1. surface step Ru(C₂H₅)* + O* → Ru(CH₃CH)* + OH* on the (0001) face of ruthenium: optB88-vdW//rev-vdW-DF2 (remark: the same calculation in rev-vdW-DF2 missed its lab check) activation energy E_a (reference: reactants adsorbed separately) 1.42 eV
2. m-HfO₂, carbon–nitrogen complex (C_O–N_O), charge 0, spin 1/2, on the O site with 4 Hf at a mean 2.20 Å and the O site with 3 Hf at a mean 2.08 Å, about C1 symmetry, nucleus: O with 3 Hf at 2.02 to 2.14 Å, 2.92 Å from the atom with the most spin: PBEsol on HSE06 geometries (remark: this charge is never the stable one; the sign means little, as η is near 1) ¹⁷O quadrupole coupling constant -0.43 MHz
3. rutile SnO2 (space group P42/mnm), F on O's site next to Zn on Sn's site, charge -1: r²SCAN q_Bader(O) averaged over 4 atoms 3.2 Å from the defect center -1.29 e, q_Bader(O) averaged over 2 atoms 3.9 Å from the defect center -1.29 e, atoms-in-molecules (AIM) charge of one tin atom 4.0 Å from the defect's center 2.58 e, atoms-in-molecules (AIM) charge of one oxygen atom 4.0 Å from the defect's center -1.29 e, atoms-in-molecules (AIM) charge of one tin atom 4.1 Å from the defect's center 2.57 e, atoms-in-molecules (AIM) charge of one tin atom 4.6 Å from the defect's center 2.58 e
4. Ta at the Σ11 (113)[1-10] symmetric tilt grain boundary of fcc Ir, substituting on the most compressed Ir site, one solute atom per 0.86 nm²: r²SCAN (remark: this method missed its lab check) E_seg vs. substitutional solute in bulk Ir (E_seg < 0: segregation favored) 0.07 eV
5. amorphous form of InGaZnO₄, In atom (bonded to 5 O; 3.28 Å from the defect) at interstitial H (charge -1; as a hydroxyl; nearest metals Ga at 2.5 Å, In at 2.6 Å, Zn at 2.8 Å, Zn at 2.9 Å and In at 3.1 Å): r²SCAN (remark: not checked against measurements; a learned potential made the glass; it may ionize in a larger cell; metals trap two of the electrons, and in HSE06 such forms are almost never as stable as charge +1; without the cell's charged background, about 0.2 eV higher per unit of positive charge; with the core hole its sign may differ) initial-state contribution to the In 1s binding energy shift from the average over In atoms in the defect-free film -0.15 eV, In 1s BE shift (initial state only, same atom, defective minus pristine) 0.18 eV
6. C on S's site in free-standing monolayer MoS2 (2H) under 2% biaxial tension: rev-vdW-DF2 (remark: not checked against measurements) formation energy when neutral (from graphite and α-S) 3.73 eV
7. reaction SeF₃(g) + e⁻ → SeF₂(g) + F⁻(g): B2GP-PLYP-D3(BJ)//ωB97X-D3(BJ) (remark: not checked against measurements) thermodynamic threshold (T = 0 K) -0.70 eV
8. a free-standing (011) film of 8 cation layers cut from polar orthorhombic (Pca21) ZrO2, polar axis c, with 1 HCl taken up on each face per 38 Å² cell: LDA on r2SCAN+rVV10 geometries (remark: not checked against measurements; includes the effect of the field from its faces' net charge; it may have no barrier to the lower form; rough, as the bare film leaves this phase; only metastable) integral adsorption energy per HCl, starting from the uncovered film (negative for exothermic uptake) -1.547 eV
9. In-Ga-O in the amorphous phase (In:Ga at. ratio 2:1), Ga atom (neighbours O at 1.84, 1.85 and 1.87 Å; nearest metal Ga at 3.07 Å; 1.89 Å from the defect) with the most spin in its sphere at an O vacancy (charge +1; the missing O was bonded to 2 In and 2 Ga; nearest metals Ga at 1.8 Å, Ga at 1.9 Å, In at 2.6 Å, In at 2.9 Å and Ga at 3.4 Å): LAK on r2SCAN geometries (remark: a learned potential made the glass; this form is never the stable one in HSE06) s-like net spin within the atom's PAW radius 0.084 electrons, n_p↑ − n_p↓ within the atomic PAW sphere 0.097 electrons, local d spin magnetization in the PAW sphere 0.009 electrons
10. gaseous GeCl(OH), name: chloro(hydroxo)germanium: ωB97X-D3(BJ) energy of zero-point vibrations 0.405 eV
11. clean TiN(100), reaction Mo(PhEt)2 → C16H19Mo* + H* (by C-H scission, on the surface's metal atoms; Mo(PhEt)2 = bis(ethylbenzene)molybdenum) at a full inhibitor layer of pyridine (bound by pyridine → C5H4N* + ½ H2; 4.5 per nm²), 1.78 nm² cell: rev-vdW-DF2//r2SCAN+rVV10 (remark: not checked against measurements; its electronic state is in doubt; other bonds change too; the inhibitors move aside, over an unknown barrier) barrier height measured from the adsorbed state 2.67 eV
12. SiC (space group F-43m, No. 216), C recoil, bonded to 4 Si, 184-atom cell at 0 K, kicked about 3° off [100], 52° from pointing at a bonded neighbour, on a line that passes 0.2 Å from the C atom 4.3 Å ahead: r2SCAN molecular dynamics maximum kinetic energy of any atom other than the PKA at a recoil energy of 11.9 eV 1.2 eV, maximum kinetic energy of any atom other than the PKA at a recoil energy of 14.3 eV 2.2 eV, maximum kinetic energy of any atom other than the PKA at a recoil energy of 17.2 eV 2.3 eV, maximum kinetic energy of any atom other than the PKA at a recoil energy of 18.8 eV 1.1 eV, maximum kinetic energy of any atom other than the PKA at a recoil energy of 20.6 eV 1.0 eV
13. YAG (Y3Al5O12) (space group Ia-3d), interstitial Ti: r²SCAN (remark: this charge state isn't settled) closest titanium–oxygen distance, charge state -2 2.12 Å
14. MoO(NH)Cl₄* + H* → MoO(NH)Cl₃* + HCl* on the Mo/N-terminated β-Mo₂N(001) surface: RPBE//rev-vdW-DF2 (remark: a much lower path may exist; only an estimate, as no saddle converged; further bonds break past the saddle) activation energy E_a (reference: reactants adsorbed separately) 2.38 eV
15. a (001) superlattice of anatase TiO2 and GeO2, 3 and 1 cation planes in turn, stress-free, space group P-4m2, the ideal anatase cell's axes a ≤ b: PBEsol on r2SCAN+rVV10 geometries (remark: not checked against measurements) a-axis Born effective charge averaged over the Ti atoms 6.34 e, mean Born charge of titanium in the b direction 6.34 e, ⟨Z*_cc⟩ of Ti 5.31 e, a-axis Born effective charge averaged over the Ge atoms 4.24 e, mean Born charge of germanium in the b direction 4.24 e, ⟨Z*_cc⟩ of Ge 4.68 e
16. oxidation by aqueous H₂O₂ of the Si–Si bond in silicon modeled as a SiH₂(OH)–SiH₂F cluster, 3 further explicit waters, etchant at 1 mol/L, multistep oxidation: ωB97M-V/SMD//B3LYP-D4 (remark: this method missed its lab check) ΔG of the reactant complex vs. separated reactants (25 °C) 16.2 kJ/mol, ΔG(INT) vs. separated reactants (bond intact, 25 °C) 31.6 kJ/mol, Gibbs free energy change from the free reactants to the second transition state (Si–O bond forms as the Si–Si and O–O bonds break, with 2 hydrogen transfers) at 25 °C 68.0 kJ/mol, free energy of the product complex with respect to the isolated reactants at 25 °C -555.0 kJ/mol